oxygen vacancy in amorphous In–La–O (In:La = 5:1) (site-averaged value) was studied in DFT-r2SCAN (remark: a learned potential made the glass; not checked against measurements; the RPA puts such levels lower in energy; some of its traps are shallow in r2SCAN, and may ionise in a larger cell; at some sites another trap is over 1 eV lower), where its transition level ε(+2/0) measured down from the CBM equals -0.56 eV, its (+2/0) charge transition level below the conduction band minimum, after any downhill hop in each charge state equals -0.65 eV and its thermodynamic +2/0 transition level measured down from the CBM, both charges on a single site equals -0.43 eV.

The band of the Mo-O stretch of O bonded to Hf and Mo (mixed with the wag of NH2 bonded to two Hf; one mode per cell) at the reacting site after the step N-H* + MoO2Cl2 → N-MoO2Cl* + HCl on aminated monoclinic HfO2(001) with 3.8 bridging NH2 and 3.8 bridging OH per nm² (1.1 nm² supercell) was studied in rev-vdW-DF2 (remark: the product may have lower forms), where its bond length averaged over the stretching bonds equals 1.805 Å.

Within DFT-HSE06, a La_Hf-Ti_Hf pair in zircon-type HfSiO4 (most stable configuration of each charge state) (remark: the supercell may bias an open shell's anisotropy; not checked against measurements) is found to have a change in defect formation energy at -1.5% volumetric strain under hydrostatic deformation, charge state +1, Fermi level at the VBM of 263 meV, a change in defect formation energy at +1.5% volumetric strain under hydrostatic deformation, charge state +1, Fermi level at the VBM of -269 meV, a strain-induced shift in formation energy under -2% in-plane biaxial strain on (001), q = +1, E_F = E_VBM of 267 meV, a strain-induced shift in formation energy under +2% in-plane biaxial strain on (001), q = +1, E_F = E_VBM of -315 meV, an E_form(ε = -1%) − E_form(ε = 0), uniaxial σ ∥ [100], q = +1, E_F = E_V, lowest-energy orientation of 61 meV and an E_form(ε = +1%) − E_form(ε = 0), uniaxial σ ∥ [100], q = +1, E_F = E_V, lowest-energy orientation of -81 meV.

Vacancy-mediated Fe diffusion in Al1 Ir1 in Pm-3m, #221 (Ir-site substitutional–vacancy pair, vacancy also on the Ir site) was studied in PBEsol on r²SCAN geometries (remark: not checked against measurements; may not be converged with the cell's size), where its E_b(solute–vacancy), with E_b > 0 for attraction equals -0.09 eV.